DFT results

## BGaLi₂Se₄ (space group No. 82)
PBEsol results
lowest optical phonon at the zone centre (negative if imaginary): 72.02 cm⁻¹
mean electronic relative permittivity: 6.234
long-wavelength refractive index (mean over directions): 2.497
birefringence (extraordinary less ordinary index): 0.078

## Cd₂PbS₂Se (space group No. 1), same cell size and shape as Cd₂HgS₂Se
HSE06 results
lowest optical phonon at the zone centre (negative if imaginary): 27.21 cm⁻¹